RPBE on rescaled r2SCAN geometries gives a free-standing [100] NW (diameter 0.49 nm) of tantalum phosphide (TaP) (I4_1md) (4 atoms per repeat, as Ta2P2) (remark: this method missed its lab check on elements' work functions; counted from a Fermi level inside its gap) a work function of 4.06 eV.

rev-vdW-DF2 predicts that the H-loss step CH2CCHC(CH2)O* → CH2C(O)CHCCH* + H* on the ScSi(010) slab (Sc/Si-terminated, bulk cell edges c < a < b) (remark: this method missed its lab check) has a forward activation barrier from the adsorbed reactant of 1.08 eV.

r²SCAN gives an In atom (bonded to 6 O; 3.28 Å from the defect) at interstitial H (charge -1; as a hydroxyl; nearest metals In at 2.4 Å, Ga at 2.5 Å, In at 2.5 Å, In at 2.7 Å and Ga at 3.0 Å) in amorphous In-Ga oxide (In:Ga = 1:1) (remark: not checked against measurements; a learned potential made the glass; metals trap two of the electrons, and in HSE06 such forms are almost never as stable as charge +1; includes a lasting rearrangement of the glass; without the cell's charged background, about 0.2 eV higher per unit of positive charge; with the core hole its sign may differ) an initial-state In 1s core-level shift (CLS) from the mean In binding energy in the defect-free film of -0.30 eV and a defect-induced initial-state shift in the In 1s binding energy of the same atom of -0.25 eV.

rev-vdW-DF2 gives the reaction Al(CH3)2ClI* → Al(CH3)2Cl* + I* on Al-terminated Al3Ti(110) (remark: this method puts whole depositions too far uphill; an adsorbate has partly split) a surface reaction energy ΔE, each adsorbate in its own cell of -0.03 eV.

HSE06 on r2SCAN geometries predicts that a Ga atom (bonded to 4 O; 3.27 Å from the defect) at interstitial H (charge -1; as H on metal; nearest metals Zn at 1.7 Å, In at 1.8 Å, Zn at 2.9 Å, In at 3.2 Å and Ga at 3.3 Å) in low-density non-crystalline InGaZnO4 (mass density 4.75 g/cm³) (remark: such values missed their lab check; a learned potential made the glass; usually not the lowest form at this charge; the sign means little, as η is near 1) has a ⁷¹Ga quadrupole coupling C_Q (eQV_zz/h) of 17.1 MHz.

B2GP-PLYP-D3(BJ)//ωB97X-D3(BJ) predicts that the gas-phase dissociative ionization e⁻ + GaHMeCl → GaMeCl + H⁺ + 2 e⁻ (remark: not checked against measurements) has a 0 K thermochemical threshold energy of 16.82 eV.

r2SCAN+rVV10 predicts that indium- and fluorine-doped TiO2 of the α-PbO2 type (1 In in place of titanium and 1 F in place of oxygen in 8 formula units) (lowest arrangement found, stress-free, space group P1) (remark: not checked against measurements; the α-PbO2-type cell's phonons weren't tested) has an average Ti–ligand bond length of 1.934 Å, a CN_eff(Ti) of 5.4, an average In–ligand bond length of 2.115 Å and a CN_eff(In) of 5.8.

dielectric-dependent range-separated hybrid r2SCAN gives Cl on S's site in free-standing monolayer WS2 (2H) under 2% biaxial tension (remark: depends on the cell's size; such values missed their lab check) a (1+/0) level relative to the valence band maximum of 1.54 eV, a (1+/0) level's depth below the conduction band minimum of 0.88 eV and a Fermi-level position of the +1/0 charge-state transition, with the vacuum level as zero of -4.78 eV.

r²SCAN predicts that a Ga atom (neighbours O at 1.83, 1.84, 1.85 and 1.89 Å; nearest metal Ga at 3.12 Å; 6.7 Å from the defect) at an O vacancy holding one H (charge 0; as H on metal; the missing O was bonded to 1 In, 1 Ga and 2 Zn; nearest metals Ga at 1.6 Å, Zn at 1.9 Å, In at 2.6 Å, Zn at 2.6 Å and Zn at 3.6 Å) in amorphous In-Ga-Zn oxide (In:Ga:Zn = 1:3:2) (remark: a learned potential made the glass; it may ionize in a larger cell; this form is never the stable one in HSE06) has an atomic s spin population ρs in the PAW sphere of 0.003 electrons, a p-electron spin moment of the atom within its PAW sphere of 0.002 electrons and a d-orbital spin population in the atom's PAW sphere of 0.000 electrons.

B3LYP-D4/C-PCM predicts that the aqueous cleavage of the Si-N bond of Si(NH2)(OH)2-N(SiH3)2 (a cluster model of silicon nitride) by water (3 further explicit waters, in pure water, associative path) (remark: this method missed its lab check; ωB97M-V's Si-N barriers are far below those from measured etch rates) has a ΔG(lower → upper point) at T = 25 °C using the barrier-determining pair from ωB97M-V of 65.0 kJ mol⁻¹.

rev-vdW-DF2 predicts that the carbon-depositing step CC(CF3)O* → CF3CO* + C* on the (111) face of iridium (remark: not checked against measurements) has a surface reaction energy ΔE, each adsorbate in its own cell of -0.12 eV.

scalar-relativistic MP2 predicts that the Br–Bi pair (neutral atoms, isolated) (lowest electronic state found, classical scattering by the repulsive part of the potential, by centre-of-mass energy) (remark: not checked against measurements) has a σMT(E = 100 eV) of 5.52 Å², a σMT(E = 300 eV) of 3.50 Å², a σMT(E = 1000 eV) of 1.98 Å² and a σMT(E = 3000 eV) of 1.08 Å².

one-shot HSE06 on r2SCAN+rVV10 orbitals and geometries gives the 8-cation-layer CeO2(110) slab (fluorite, Fm-3m) in vacuum (bare) (remark: not checked against measurements; the k-mesh can miss a band edge) an ionisation energy I (mean of top and bottom faces) of 5.68 eV.

optB88-vdW//rev-vdW-DF2 predicts that the surface reaction MoCl5_ads → MoCl4_ads + Cl_ads on Mo(110) with 8.0 × 10¹⁴ cm⁻² of preadsorbed Cl (1.12 nm² cell) (remark: this method puts whole depositions too far uphill; the layer rearranges into a higher form than its reference, and a lower one may exist; an adsorbed state may be short-lived) has a surface reaction energy ΔE, each adsorbate in its own cell of -0.14 eV.

BEEF-vdW on rescaled rev-vdW-DF2 geometries gives Si_Co antisite 0.9 Å below the Co/Si-terminated CoSi(100) surface (Si relaxes off the site) (remark: the same calculation in rev-vdW-DF2 missed its lab check on pure metals) a segregation energy relative to the equivalent site 4.3 Å below the surface (negative if this site is favored) of -1.45 eV.

r²SCAN gives a vacancy–H defect pair (Vac_Al–H_i) in w-aluminum nitride (in its lowest form at each charge) (remark: the spin is unsure; not checked against measurements) a lowest principal elastic dipole moment at charge 0 (positive sign: defect expands the lattice) of 3.3 eV, an intermediate eigenvalue of the elastic dipole tensor in charge state 0 (positive for lattice expansion) of 3.6 eV and a largest principal value of the elastic dipole tensor in charge state 0 (positive for lattice expansion) of 6.1 eV.